* bare Si(100), with buckled dimers (p(2×2)), C atom (bonded to 3 H and Pt; C-Pt 2.12 Å; one of 2 alike) of intact adsorbed Pt(MeCp)Me3, coverage 0.85 per nm²: r2SCAN on r2SCAN+rVV10 geometries (remark: partly dissociated, with a bond stretched by over 18%; at best metastable, as a reacted form is lower) Bader charge of C (ground state) -0.23 e, Bader charge of C (with the core hole, counting its charge) -1.11 e, adsorbate's gain of Bader electrons with the core hole (which overstates the charge transfer) 0.22, range of the initial-state C 1s shifts over the like atoms (highest less lowest) 0.36 eV
* α-cristobalite SiO2(101) with 4.9 single silanols per nm², C atom (in a molecule with no bond to the surface; bonded to 3 H and O; one of 3 alike) of intact adsorbed B(OMe)3, coverage 0.61 per nm²: r2SCAN on r2SCAN+rVV10 geometries Bader charge of C (ground state) 0.45 e, Bader charge of C (with the core hole, counting its charge) -0.57 e, adsorbate's gain of Bader electrons with the core hole (which overstates the charge transfer) 0.06, range of the initial-state C 1s shifts over the like atoms (highest less lowest) 0.28 eV